We ran r2SCAN meta-GGA on orthorhombic HfRhSi2 (Pnma) and found that its interband ε2 at 0.5 eV is 41, its interband ε2 at 0.75 eV is 30, its interband ε2 at 1 eV is 21, its interband ε2 at 1.25 eV is 15, its interband ε2 at 1.5 eV is 11 and its interband ε2 at 2 eV is 19.
We ran r2SCAN meta-GGA on tetragonal Pt6ScTa (P4/mmm) and found that its interband ε2 at 0.5 eV is 8.2, its interband ε2 at 0.75 eV is 15, its interband ε2 at 1 eV is 21, its interband ε2 at 1.25 eV is 30, its interband ε2 at 1.5 eV is 30 and its interband ε2 at 2 eV is 35.
When MgAg3ZnAl (Cmcm) is calculated with r2SCAN meta-GGA, the interband ε2 at 3 eV is 10 and the interband ε2 at 5 eV is 2.9.
When hexagonal NPtV2 (P63/mmc) is calculated with r2SCAN meta-GGA, the interband ε2 at 0.5 eV is 63, the interband ε2 at 0.75 eV is 63, the interband ε2 at 1 eV is 49, the interband ε2 at 1.25 eV is 41, the interband ε2 at 1.5 eV is 36 and the interband ε2 at 2 eV is 43.
We ran r2SCAN meta-GGA on hexagonal AuCaGa (P-6m2) and found that its interband ε2 at 0.5 eV is 24, its interband ε2 at 0.75 eV is 7.2, its interband ε2 at 1 eV is 12, its interband ε2 at 1.25 eV is 23, its interband ε2 at 1.5 eV is 20 and its interband ε2 at 2 eV is 14.
We ran r2SCAN meta-GGA on rhombohedral MgRh2Sc4 (R-3m) and found that its interband ε2 at 3 eV is 16 and its interband ε2 at 5 eV is 8.4.
We ran r2SCAN meta-GGA on tetragonal PtTi2W (P4/mmm) and found that its interband ε2 at 0.5 eV is 55, its interband ε2 at 0.75 eV is 45, its interband ε2 at 1 eV is 39, its interband ε2 at 1.25 eV is 40, its interband ε2 at 1.5 eV is 39 and its interband ε2 at 2 eV is 27.
When orthorhombic Ag4BaSi2 (Cmmm) is calculated with r2SCAN meta-GGA, the interband ε2 at 3 eV is 9.2 and the interband ε2 at 5 eV is 5.5.
When rhombohedral C2CrV (R-3m) is calculated with r2SCAN meta-GGA, the interband ε2 at 0.5 eV is 46, the interband ε2 at 0.75 eV is 47, the interband ε2 at 1 eV is 40, the interband ε2 at 1.25 eV is 32, the interband ε2 at 1.5 eV is 30 and the interband ε2 at 2 eV is 29.
We ran r2SCAN meta-GGA on tetragonal Al2TiZn (P4/mmm) and found that its interband ε2 at 0.5 eV is 13, its interband ε2 at 0.75 eV is 11, its interband ε2 at 1 eV is 12, its interband ε2 at 1.25 eV is 15, its interband ε2 at 1.5 eV is 18 and its interband ε2 at 2 eV is 23.
When tetragonal RhRu3Si4Y2 (P-4m2) is calculated with r2SCAN meta-GGA, the interband ε2 at 3 eV is 8.8 and the interband ε2 at 5 eV is 8.4.
When monoclinic GaNiSr (C2/m) is calculated with r2SCAN meta-GGA, the interband ε2 at 3 eV is 7.9 and the interband ε2 at 5 eV is 3.5.
We ran r2SCAN meta-GGA on orthorhombic Ba2Mg3Zn6 (Cmmm) and found that its interband ε2 at 0.5 eV is 92, its interband ε2 at 0.75 eV is 56, its interband ε2 at 1 eV is 36, its interband ε2 at 1.25 eV is 26, its interband ε2 at 1.5 eV is 20 and its interband ε2 at 2 eV is 11.
When LaY2S4 (Cmcm) is calculated with r2SCAN meta-GGA, the interband ε2 at 0.5 eV is 8.8, the interband ε2 at 0.75 eV is 13, the interband ε2 at 1 eV is 7.6, the interband ε2 at 1.25 eV is 3.9, the interband ε2 at 1.5 eV is 2.1 and the interband ε2 at 2 eV is 1.1.
When cubic As2PZn4 (Fd-3m) is calculated with r2SCAN meta-GGA, the interband ε2 at 0.5 eV is 1.2, the interband ε2 at 0.75 eV is 7.8, the interband ε2 at 1 eV is 20, the interband ε2 at 1.25 eV is 20, the interband ε2 at 1.5 eV is 10 and the interband ε2 at 2 eV is 5.4.
We ran r2SCAN meta-GGA on hexagonal La2Ni3Si (P63/mmc) and found that its interband ε2 at 3 eV is 15 and its interband ε2 at 5 eV is 9.4.